At the HSE06 at r2SCAN's lattice level, Si substituting for Ga complexed with a H interstitial defect in zinc blende GaP (charge 0, C3v symmetry, local vibrational mode: the 2nd highest of 4, a bend or wag of H across its bond to Si, 2-fold degenerate) shows a harmonic wavenumber (64-site cell, one k-point) of 981 cm-1.
According to RPBE//rev-vdW-DF2, NH₃* → NH₂* + H* on Ir(211) at a MeCp precoverage of 1.6 nm⁻² (lateral cell area: 1.82 nm²) (remark: the clean surface's cell may differ in width) has an energy of the transition state less that on the clean surface, both relative to the gas of 0.29 eV.
At the r2SCAN-D4/SMD//B3LYP-D4 with 12 explicit outer waters level, the aqueous equilibrium [Hf(OH)2(H2O)6]²⁺ + C6H6O2 ⇌ [Hf(C6H4O2)(H2O)6]²⁺ + 2 H2O (ligand, in any protonation state: catecholate) (remark: not checked against measurements, and ωB97M-V/SMD's mean absolute error on binding constants is 2.5 log units) shows a log10 of the equilibrium constant at 25 °C of 5.4.
According to harmonic transition-state theory on rev-vdW-DF2, the reaction Ir(CH₂CHCH)* → Ir* + CH₂CHCH* on Si-terminated IrSi(011) (axes b < a < c) precovered with 15.3 Si per nm² (lateral cell area: 1.57 nm²) (remark: this method missed its lab check on clean surfaces' barriers; the surface itself rearranges; an adsorbed state may be short-lived; the layer is metastable; the barrier may be too low, as DFT didn't follow the whole path; may be too fast, as any rise to the separated fragments isn't counted) has a log10 of the backward rate constant in s⁻¹ (300 °C, per site at unit coverages) of 3.8.
According to DD-PBE0 on HSE06 geometries, a Rh interstitial defect in wurtzite GaN (charge +2, spin 1/2, about Cs symmetry, nucleus: Ga with 4 N at 1.94 Å, 4.19 Å from the atom with the most spin) (remark: the isotropic part lacks core polarization) has an isotropic ⁶⁹Ga hyperfine coupling a of 156 MHz and an axial ⁶⁹Ga hyperfine coupling b (A∥ = a + 2b) of 13.1 MHz.
According to HSE06 ΔSCF on r2SCAN+rVV10 geometries, a C atom (in a molecule with no bond to the surface; bonded to H and 2 C) of intact adsorbed 2,2,6,6-tetramethyl-3,5-heptanedione (enol) on β-Si₃N₄(0001) (6.0 NH₂/nm², 6.0 NH/nm²) (adsorbed at an areal density of 0.67/nm²) (remark: its lab check passed, but had no case like this) has a core-level C 1s binding energy (from the vacuum level of the adsorbate-free surface, calibrated to one measured line) of 289.10 eV.
At the HSE level, a Ge dangling bond (backed by two Si and one Ge) with added OH near the interface of SiO2 on relaxed Si0.5Ge0.5(001) (within Si₀.₅Ge₀.₅, 0.9 Å from interface no. 1) (remark: one site in one model; the site was built around H, so may be tight; a lower structure may be missing; not checked against measurements) shows a passivation reaction energy (negative if exothermic) exchanging atoms with O2 molecules and H2 molecules (Fermi level at mid-gap of Si0.5Ge0.5) of -3.32 eV and a passivation reaction energy (negative if exothermic) from H2O, releasing 1/2 H2 (Fermi level at mid-gap of Si0.5Ge0.5) of -0.70 eV.
According to r2SCAN ΔSCF on r2SCAN+rVV10 geometries, a surface O atom (bonded to 3 La, and to Hf of the adsorbate; 0.3 Å below the adsorbate-free surface's top heavy atom) beside the adsorbed product of the step O-H* + O-Hf(C5H5)(NMe2)2* → (O)2Hf(C5H5)(NMe2)* + HNMe2 (earlier: HfCp(NMe2)3 binds at O-H and loses NMe2 as HNMe2) on hydroxylated hexagonal La2O3(0001), with 10.0 OH per nm² (coverage 0.83 per nm²) (remark: its lab check passed, but had no case like this; one of several forms of this termination; the surface is metastable, as it has a lower form; the product may have lower forms; a little less sure, as it converged slowly) has a core-level O 1s binding energy (from the vacuum level of the adsorbate-free surface, calibrated to one measured line) of 533.06 eV.
According to r2SCAN+rVV10, 6-atom Ta cluster on the Pt(111) surface (unreacted adsorbed state) (remark: this method missed its lab check; a larger cell may hold a lower, longer shape; rests on an intact structure that is metastable against reacting with the surface; the program warned about an electronic state) has an energy of the heaped or upright form less the flat-lying form of 0.40 eV.
According to ωB97M-V/SMD//B3LYP-D4, the third transition state in the aqueous cleavage of the Si-Ge bond of Si(OH)2F-GeH3 (a cluster model of SiGe) by HF2⁻ (3 further explicit waters, etchant at 1 mol/L, associative path; at this point: 3 H transfers) has an intrinsic atomic orbital charge on the central Si of 2.02 e and an intrinsic atomic orbital charge on the leaving Ge of -0.12 e.
At the r²SCAN level, C-for-O substitution with extra F near the interface of a-SiO₂ capping a-InGaZnO₄ (model 2) (a-InGaZnO₄ side of interface 1, d = 6.6 Å) (remark: one site in one model; shallow levels aren't counted; includes a wider rearrangement of the stack) shows a stable charge with the Fermi level at the VBM of amorphous InGaZnO4 of 5 e and a stable charge with the Fermi level at the CBM of amorphous InGaZnO4 of 3 e.
At the DD-r2SCAN level, a Si-site vacancy complexed with an O interstitial defect in zinc blende SiGe (atomically ordered alloy, net magnetization 0 μB/cell (q = 0), 1 μB/cell (q = -1)) (remark: the same atoms are lower as another defect; such barriers missed their lab check, and real ones can be far lower) shows a Marcus capture barrier (electron capture at charge 0) of 0.66 eV and a Marcus capture barrier (hole capture at charge -1) of 0.29 eV.
According to binary-encounter-Bethe (BEB) theory on G0W0 levels//ωB97X-D3(BJ), gaseous SbFBr2 (name: dibromofluoroantimony) (remark: not checked against measurements) has a total electron-impact ionization cross section at 100 eV of 12.7 Å², a total electron-impact ionization cross section at 200 eV of 9.77 Å², a total electron-impact ionization cross section at 500 eV of 5.61 Å² and a total electron-impact ionization cross section at 1000 eV of 3.37 Å².
At the optB86b-vdW on r2SCAN geometries level, Ge diffusing by the vacancy mechanism in orthorhombic TiSi (space group Pnma, orthorhombic) (on the Si site, paired with a V_Si, axes b < c < a, rich limits from the pure elements or spontaneous vacancy formation, competing phases ignored) (remark: the same calculation in r2SCAN missed its lab check; diffusion in real samples may be far faster) shows an activation energy of diffusion with equilibrium vacancies (Ti-rich) of 4.00 eV and an activation energy of diffusion with equilibrium vacancies (Si-rich) of 5.54 eV.
At the r²SCAN level, a Zn atom (bonded to 4 O; 3.34 Å from the defect) at an O vacancy (charge 0; the missing O was bonded to 1 In and 2 Zn; nearest metals In at 1.3 Å, Zn at 1.7 Å, Zn at 2.7 Å, Zn at 2.8 Å and Zn at 3.2 Å) in amorphous In-Ga-Zn oxide (In:Ga:Zn = 5:1:6) (remark: such values missed their lab check; a learned potential made the glass; includes a lasting rearrangement of the glass) shows a quadrupole coupling C_Q of ⁶⁷Zn of 31.7 MHz and a field-gradient asymmetry η of 0.28.
According to binary-encounter-Bethe (BEB) theory on G0W0 levels//ωB97X-D3(BJ), gaseous Ge(CH2tBu)Cl3 (name: trichloro(neopentyl)germane) (remark: not checked against measurements) has an electron-impact ionization rate coefficient (Maxwellian electrons, kT = 2 eV) of 4.1e-16 m³/s, an electron-impact ionization rate coefficient (Maxwellian electrons, kT = 3 eV) of 4.3e-15 m³/s, an electron-impact ionization rate coefficient (Maxwellian electrons, kT = 5 eV) of 3.3e-14 m³/s and an electron-impact ionization rate coefficient (Maxwellian electrons, kT = 10 eV) of 1.8e-13 m³/s.